[PBEsol ΔSCF on r2SCAN+rVV10 geometries] pristine copper (111) substrate, surface Cu atom (bonded to 9 Cu, and to Cl of the adsorbate; 0.1 Å above the adsorbate-free surface's top heavy atom) beside intact adsorbed CH3Cl, adsorbed at a surface density of 1.14 × 10¹⁴ per cm²: BE(Cu 2p3/2) relative to the Fermi edge with single-line experimental calibration = 932.57 eV, ΔBE(Cu 2p3/2) vs. the substrate peak = -0.24 eV
[r2SCAN ΔSCF on r2SCAN+rVV10 geometries] clean Cu2O(111), surface Cu atom (bonded to O, and to N of the adsorbate; 0.4 Å below the adsorbate-free surface's top heavy atom) beside reacted SiH3(NiPr2) (split into C6H16NSi (on Cu and O) and H (on Cu)), adsorbed at a surface density of 0.81 × 10¹⁴ per cm² (remark: its lab check passed, but had no case like this; another termination may be more stable; the surface is metastable, as it has a lower form; includes a rearrangement of the slab; its calibration, in a metal, may not carry over; other products may be lower; less sure for a transition metal in a compound): Cu 2p3/2 binding energy (referenced to the vacuum level of the adsorbate-free surface, calibrated to one measured line) = 937.90 eV